Simulation summary

We ran r2SCAN+rVV10 on P2/c LuTaO4(11-1) on Fm-3m SrTe(100) and found that its work of separation is 0.56 J m⁻², its minimum interfacial distance is 2.47 Å and its interface dipole potential is 0.44 eV.